First-principles data

formula, symmetry, functional, CBM effective mass [m_e]
ordered W0.75Mo0.25O2, #44, PBE+D3(BJ), 0.65